Simulation summary

DFT-PBEsol run on ordered Mg0.25Zn0.75O [I-42m, tetragonal], Mg_Zn^{×} (site 1 of 2), under +2.4% of biaxial strain in the (001) plane, 32-atom cell finished: average outward movement of the atoms coordinating the defect site = -0.010 angstrom, largest displacement magnitude among host-lattice atoms = 0.013 angstrom
DFT-PBEsol run on YPtCd [I4mm], (110) surface, 7.8 Å film finished: E_vac − EF = 3.89 eV
HSE06@PBE run on Mo3S4Se2 [Cm, monoclinic], 2D slab, 1 layer finished: calculated minimum vertical band gap = 2.259 eV
DFT (r2SCAN) run on Cd2ZnS3 [C2, monoclinic] finished: cell volume per atom = 23.3 Å3/atom